Calculated properties

Formula  Space group  System  Functional  Remark  Formation energy [eV/atom]
MnIrO4  P2/m  -  rVV10  -  -1.21
In3MgCa3Sr  R-3m  R-3m atomic arrangement with 25% mixed pairs  DFT-r2SCAN  -  -0.46
Ni3VSe4  Ima2  -  PET-OMat-S (machine-learned potential)  -  -0.35
CrCaO2  P4/mmm  -  DFT-r2SCAN  not the ground state  -2.49
Ga5CoLa  P4/mmm  -  DFT-r2SCAN  -  -0.41
Pt3Mg5  Cmmm  -  DFT-PBEsol  -  -0.65
Ba3OS2  P-3m1  P-3m1 atomic arrangement with 17% mixed pairs  DFT-r2SCAN  -  -2.48
Pb5Ge3O8  I4mm  -  DFT-PBEsol  -  -1.15
Al2Sn2O7  C2/c  -  PBEsol+D3  doubtful: it includes the strain energy of another functional's geometry  -2.14
WMoNb2S8  Pmm2  -  r2SCAN+rVV10  doubtful: it includes the strain energy of another functional's geometry  -1.14
Mo4CoRh  F-43m  -  DFT-r2SCAN  -  0.44
Zr2WAu  P4/mmm  -  RPA@r2SCAN  -  -0.22
CdNiLa2O6  R-3  -  DFT-r2SCAN  -  -2.45
BaNa2SiS3Se  P1  -  WC  doubtful: it includes the strain energy of another functional's geometry  -1.30
AlFe6Ge  P4/mmm  -  DFT-r2SCAN  -  -0.13
InHg2AgSe4  P1  -  DFT-PBEsol  -  -0.28
ZnCu2SiS2Se2  P1  -  PET-OMat-S (machine-learned potential)  -  -0.47
Pd2Te3  R-3  -  DFT-r2SCAN  -  -0.34
NiHf4Sb  P4/mcc  -  DFT-PBEsol  -  -0.37
Mg2SnCdTe4  I-4  -  AM05  -  -0.45
SnGaAgSe4  Imma  -  AM05  doubtful: it includes the strain energy of another functional's geometry  -0.34
Li5Pt  C2/m  -  DFT-r2SCAN  -  -0.28
HfCuLa3Se7  P6_3  -  DFT-PBEsol  doubtful: it relaxed to a cell whose proportions differ from the given one's by over 8%  -1.59
PtMoTi2  P4/mmm  -  RPA@r2SCAN  -  -0.59
Rh3Cu2Ag2  Amm2  -  PET-OMat-S (machine-learned potential)  -  0.14
Zr6GeSb2  P-62m  P-62m order with 42% unlike pairs  r2SCAN-L  doubtful: it includes the strain energy of another functional's geometry  -0.65
Mo2Zr5  I4/mmm  -  DFT-HSE06  -  0.06
C5H4F2OS2  C2/c  -  r2SCAN+D3(BJ)  -  -0.47
Cs2Sr2PAs  P4mm  -  DFT-HSE06  -  -0.85
ZrFeC2  P4/nmm  -  DFT-PBEsol  -  -0.44
Zr2Nb2Cr6CoNi  P2/m  -  MACE-MPA-0 (machine-learned potential)  -  -0.09
Zr2WTaS8  P3m1  -  r2SCAN+D3(BJ)  -  -1.33